Calculated properties

When the initial uptake of Mo(CO)6 with no inhibitor on bare CoSi2(111), ending in a Si-Co-Si trilayer versus amorphous SiO2 with 4.1 OH per nm² (precursor partial pressure 10 Pa) is calculated with transition-state theory on r²SCAN+rVV10 (no better than guessing on published processes) (remark: this method missed its lab check on sticking probabilities; first steps on ideal surfaces, not a film's selectivity; one patch of a glass that a learned potential made; the limits are for a further step that takes 1 s or no time; the slab has a lower form; this approach missed its lab check on selectivity; uptake on CoSi2(111) is rough), the lower end of the estimated range of log10 of the CoSi2(111) versus SiO2 uptake-rate ratio at 250 °C is 6.3, the lower end of the estimated range of log10 of the CoSi2(111) versus SiO2 uptake-rate ratio at 350 °C is 2.8, the upper estimate of the log10 relative uptake rate, CoSi2 (111) versus SiO2, at 250 °C is 8.2 and the upper estimate of the log10 relative uptake rate, CoSi2 (111) versus SiO2, at 350 °C is 6.4.